- Al2S3 [R-3c], mobile holes (h⁺): r²SCAN with spin–orbit coupling Seebeck coefficient α for a doping density of 1e+18/cm³ at 300 K 619 uV/K, Seebeck coefficient α for a doping density of 1e+19/cm³ at 300 K 421 uV/K, Seebeck coefficient α for a doping density of 1e+20/cm³ at 300 K 228 uV/K, Seebeck coefficient α for a doping density of 1e+21/cm³ at 300 K 76 uV/K
- GeSiS3 [P21/c], mobile holes (h⁺): r²SCAN with spin–orbit coupling Seebeck coefficient α for a doping density of 1e+18/cm³ at 300 K 656 uV/K, Seebeck coefficient α for a doping density of 1e+19/cm³ at 300 K 458 uV/K, Seebeck coefficient α for a doping density of 1e+20/cm³ at 300 K 263 uV/K, Seebeck coefficient α for a doping density of 1e+21/cm³ at 300 K 91 uV/K
- Y2MgGe2 [P4/mbm], negative charge carriers (e⁻): r²SCAN with spin–orbit coupling (remark: The undoped crystal's own electrons and holes change the coefficient by 10 μV/K or more up to 10²¹ per cm³ at 300 K, up to 10²¹ at 600 K and up to 10²¹ at 900 K, and the second set's often at heavier doping and lower temperature too. Those values, of which some even have their sign reversed, hang on the overlap, and on giving electrons and holes the same relaxation time. r2SCAN can close a real gap. HSE06 gives these bands no gap) Seebeck coefficient α for a doping density of 1e+18/cm³ at 300 K 2 uV/K, Seebeck coefficient α for a doping density of 1e+19/cm³ at 300 K 2 uV/K, Seebeck coefficient α for a doping density of 1e+20/cm³ at 300 K 2 uV/K, Seebeck coefficient α for a doping density of 1e+21/cm³ at 300 K 3 uV/K
- BiInTe3 [P21/m], mobile holes (h⁺): HSE06 with spin–orbit coupling Seebeck coefficient α for a doping density of 1e+18/cm³ at 300 K 478 uV/K, Seebeck coefficient α for a doping density of 1e+19/cm³ at 300 K 339 uV/K, Seebeck coefficient α for a doping density of 1e+20/cm³ at 300 K 166 uV/K, Seebeck coefficient α for a doping density of 1e+21/cm³ at 300 K 42 uV/K
- AgGaP2S6 [C2], negative charge carriers (e⁻): r²SCAN with spin–orbit coupling Seebeck coefficient α for a doping density of 1e+18/cm³ at 300 K -377 uV/K, Seebeck coefficient α for a doping density of 1e+19/cm³ at 300 K -190 uV/K, Seebeck coefficient α for a doping density of 1e+20/cm³ at 300 K -61 uV/K, Seebeck coefficient α for a doping density of 1e+21/cm³ at 300 K -53 uV/K
- SrBr2 [Pnma], electrons: HSE06 with spin–orbit coupling Seebeck coefficient α for a doping density of 1e+18/cm³ at 300 K -346 uV/K, Seebeck coefficient α for a doping density of 1e+19/cm³ at 300 K -164 uV/K, Seebeck coefficient α for a doping density of 1e+20/cm³ at 300 K -48 uV/K
- CaIn2O4 [Pnma], mobile holes (h⁺): r²SCAN with spin–orbit coupling Seebeck coefficient α for a doping density of 1e+18/cm³ at 300 K 785 uV/K, Seebeck coefficient α for a doping density of 1e+19/cm³ at 300 K 587 uV/K, Seebeck coefficient α for a doping density of 1e+20/cm³ at 300 K 388 uV/K, Seebeck coefficient α for a doping density of 1e+21/cm³ at 300 K 192 uV/K
- La4Bi2O9 [P1], negative charge carriers (e⁻): r²SCAN with spin–orbit coupling Seebeck coefficient α for a doping density of 1e+18/cm³ at 300 K -556 uV/K, Seebeck coefficient α for a doping density of 1e+19/cm³ at 300 K -359 uV/K, Seebeck coefficient α for a doping density of 1e+20/cm³ at 300 K -178 uV/K, Seebeck coefficient α for a doping density of 1e+21/cm³ at 300 K -51 uV/K